First-principles data

rev-vdW-DF2 run on the reaction MoCl4(g) + 2 SiH4(g) → Mo(s) + 2 SiCl2(g) + 4 H2(g) (remark: this method missed its lab check, putting depositions too far uphill) finished: electronic contribution to the reaction energy = 0.07 eV, reaction free energy ΔG(T = 200 °C, pi = 1 bar for each gas) = -1.86 eV, reaction free energy ΔG(T = 300 °C, pi = 1 bar for each gas) = -2.22 eV, reaction free energy ΔG(T = 400 °C, pi = 1 bar for each gas) = -2.59 eV
RPBE//rev-vdW-DF2 run on reaction Ru(cod)(CO)3(g) + 8 O2(g) → Ru(s) + 8 CO2(g) + 3 CO(g) + 6 H2(g), cod: 1,5-cyclooctadiene (remark: this method missed its lab check, putting depositions too far uphill) finished: electronic contribution to the reaction energy = -28.91 eV, reaction free energy ΔG(T = 200 °C, pi = 1 bar for each gas) = -34.89 eV, reaction free energy ΔG(T = 300 °C, pi = 1 bar for each gas) = -35.91 eV, reaction free energy ΔG(T = 400 °C, pi = 1 bar for each gas) = -36.94 eV
r2SCAN+rVV10//rev-vdW-DF2 run on reaction of IrH(PF3)4(g) with 1/2 CH3OH(g) to give Ir(s), 4 PF3(g), 1/2 CH4(g) and 1/2 H2O(g) (remark: this method missed its lab check, putting depositions too far uphill) finished: electronic contribution to the reaction energy = 2.40 eV, reaction free energy ΔG(T = 200 °C, pi = 1 bar for each gas) = -0.43 eV, reaction free energy ΔG(T = 300 °C, pi = 1 bar for each gas) = -0.97 eV, reaction free energy ΔG(T = 400 °C, pi = 1 bar for each gas) = -1.50 eV
r2SCAN+rVV10//rev-vdW-DF2 run on reaction Rh(acac)3(g) + 69/2 H2O2(g) → Rh(s) + 15 CO2(g) + 45 H2O(g), acac: acetylacetonate (remark: this method missed its lab check, putting depositions too far uphill) finished: electronic contribution to the reaction energy = -109.02 eV, reaction free energy ΔG(T = 200 °C, pi = 1 bar for each gas) = -125.95 eV, reaction free energy ΔG(T = 300 °C, pi = 1 bar for each gas) = -129.27 eV, reaction free energy ΔG(T = 400 °C, pi = 1 bar for each gas) = -132.52 eV